With r2SCAN+rVV10, we obtain for HgPdCl6 [P-31c] an electric field gradient V$_{zz}$ at the Cl site of 27.35 10²¹ V/m², an EFG asymmetry parameter η at Cl of 0.51, a ³⁵Cl NQR frequency of 28.17 MHz and a ³⁵Cl quadrupolar coupling constant C$_Q$ of 54.03 MHz.
With r2SCAN, we obtain for IBrCl [P-1] an electric field gradient V$_{zz}$ at the Cl site of 35.67 10²¹ V/m², an EFG asymmetry parameter η at Cl of 0.07, a ³⁵Cl NQR frequency of 35.26 MHz and a ³⁵Cl quadrupolar coupling constant C$_Q$ of 70.46 MHz.
Calculations on NO$_3$Cl [#4] with r2SCAN yield an electric field gradient V$_{zz}$ at the Cl site of 60.58 10²¹ V/m², a ³⁵Cl NQR frequency of 59.88 MHz and a ³⁵Cl quadrupolar coupling constant C$_Q$ of 119.68 MHz.
With r2SCAN+D4, we obtain for GaHCl$_2$ [#15] an electric field gradient V$_{zz}$ at the Cl site of 17.52 10²¹ V/m², an EFG asymmetry parameter η at Cl of 0.16, a ³⁵Cl NQR frequency of 17.38 MHz and a ³⁵Cl quadrupolar coupling constant C$_Q$ of 34.62 MHz.
Calculations on GaI3Cl6 [R-3] with r2SCAN yield an electric field gradient V$_{zz}$ at the Cl site of 18.62 10²¹ V/m², an EFG asymmetry parameter η at Cl of 0.94, a ³⁵Cl NQR frequency of 20.93 MHz and a ³⁵Cl quadrupolar coupling constant C$_Q$ of 36.78 MHz.
Calculations on NOClF$_4$ [#108] with r2SCAN+D4 yield an electric field gradient V$_{zz}$ at the Cl site of -75.94 10²¹ V/m², an EFG asymmetry parameter η at Cl of 0.02, a ³⁵Cl NQR frequency of 75.01 MHz and a ³⁵Cl quadrupolar coupling constant C$_Q$ of 150.01 MHz.
With r2SCAN+D4, we obtain for N3S3Cl3 [R3m] an electric field gradient V$_{zz}$ at the Cl site of 30.48 10²¹ V/m², an EFG asymmetry parameter η at Cl of 0.09, a ³⁵Cl NQR frequency of 30.15 MHz and a ³⁵Cl quadrupolar coupling constant C$_Q$ of 60.21 MHz.
Calculations on ICl [P21/c] with r2SCAN+D4 yield an electric field gradient V$_{zz}$ at the Cl site of 34.41 10²¹ V/m², an EFG asymmetry parameter η at Cl of 0.06, a ³⁵Cl NQR frequency of 34.00 MHz and a ³⁵Cl quadrupolar coupling constant C$_Q$ of 67.97 MHz.
With r2SCAN, we obtain for (SCl$_2$)(I$_2$) [#13] an electric field gradient V$_{zz}$ at the Cl site of 41.18 10²¹ V/m², an EFG asymmetry parameter η at Cl of 0.19, a ³⁵Cl NQR frequency of 40.93 MHz and a ³⁵Cl quadrupolar coupling constant C$_Q$ of 81.36 MHz.
Calculations on HCl [#176] with r2SCAN+D4 yield an electric field gradient V$_{zz}$ at the Cl site of 30.12 10²¹ V/m², an EFG asymmetry parameter η at Cl of 0.11, a ³⁵Cl NQR frequency of 29.81 MHz and a ³⁵Cl quadrupolar coupling constant C$_Q$ of 59.51 MHz.
With r2SCAN+rVV10, we obtain for Ag$_3$SBr$_3$Cl [#5] an electric field gradient V$_{zz}$ at the Cl site of 33.63 10²¹ V/m², an EFG asymmetry parameter η at Cl of 0.14, a ³⁵Cl NQR frequency of 33.33 MHz and a ³⁵Cl quadrupolar coupling constant C$_Q$ of 66.44 MHz.
With r2SCAN+rVV10, we obtain for BrCl [#63] an electric field gradient V$_{zz}$ at the Cl site of -25.99 10²¹ V/m², an EFG asymmetry parameter η at Cl of 0.57, a ³⁵Cl NQR frequency of 27.04 MHz and a ³⁵Cl quadrupolar coupling constant C$_Q$ of 51.35 MHz.